Simulation summary

Formula	Symmetry	Case	Theory	Exothermicity of the H₂O uptake reaction [eV per molecule]	H₂O uptake by weight in the first reaction step [%]
monoclinic AgInS₄Zn₂	Pc	species: H2O, start: crystal	r2SCAN+rVV10	0.71	0.0
AlMoCl6	P2/c	species: H2O	r2SCAN+rVV10	1.09	32.2